Task: estimate the rev-vdW-DF2 result for the band of the bend of OH bonded to Hf and Si (one mode per cell) at the reacting site after the step Hf-O-H* + Hf(NMe2)4 → Hf-O-Hf(NMe2)3* + HNMe2 (earlier: HfCl4 binds at O-H and loses Cl as HCl, then H2O replaces the grafted group's Cl with OH, releasing HCl (three times)) on α-cristobalite SiO₂(101) slab bearing 4.9 single silanols (≡Si-OH) per square nanometer of surface (slab model with a cell area of 1.6 nm²) (remark: such values missed their lab check in r2SCAN+rVV10; the product may have lower forms).
Answer: vibrational frequency in the harmonic approximation 975 cm-1